DFT results

With r2SCAN+D3(BJ), we obtain for C<sub>14</sub>H<sub>14</sub>N<sub>4</sub>O<sub>6</sub> in #2 (at p = 1.5 GPa) (remark: doubtful) an electron effective mass of 3.55 m_e.
Calculations on Ge<sub>3</sub>Se<sub>2</sub>Sn<sub>2</sub>Te<sub>3</sub> in #44 with r2SCANh yield a calculated smallest direct gap of 0.466 eV.
With GGA-PBEsol, we obtain for Cd<sub>3</sub>HgTe<sub>4</sub> in #42 (uniaxial ε_[110] = +1.5%, ε<sub>⊥</sub> = 0) (remark: doubtful: it relaxed to a cell whose proportions differ from the given one's by over 8%) a calculated band gap of 0.19 eV. As measured, Cd0.75Hg0.25Te (alloy, F-43m) has an optical gap of 1.15 eV (film, electrodeposited as x = 0.72, annealed at 300 C with Hg loss, optical absorption).
Calculations on BaILaO<sub>6</sub> in #149 with HSE (remark: doubtful: it includes the strain energy of another functional's geometry) yield a formation energy of -1.94 eV/atom.
With HSE, we obtain for Fe<sub>2</sub>LaSi in #194 (remark: doubtful: the cell isn't fully relaxed; without LO-TO splitting) a highest zone-center phonon of 356 cm-1.
With PET-OMAD-S (machine-learned potential), we obtain for Al<sub>3</sub>As<sub>2</sub>N in #164 (remark: without LO-TO splitting) a highest zone-center phonon of 402 cm-1.
Calculations on CdI2-type SiS2 in P-3m1 with r2SCAN+D3(BJ) yield an electron effective mass of 0.38 m_e.
With GGA-PBEsol, we obtain for B<sub>2</sub>CoO<sub>6</sub>Sr<sub>2</sub> in #12 (biaxial ε<sub>∥</sub> = +3%, (001) plane) a magnetic moment of 0.27 μB/atom.